Within r²SCAN on HSE06 geometries, a Ca-for-Al substitution next to a Hf-for-Al substitution (CaAl–HfAl) in wurtzite aluminium nitride in P63mc, No. 186 (charge +1, spin 1/2, about C1 symmetry, nucleus: N with 3 Al at 1.90 to 1.94 Å and 1 Ca at 2.19 Å, with the most spin) (remark: in a test radical the isotropic part was over 25% off the all-electron value) is found to have an isotropic ¹⁴N hyperfine coupling a of 42.7 MHz and an axial ¹⁴N hyperfine coupling b (A∥ = a + 2b) of 33.4 MHz.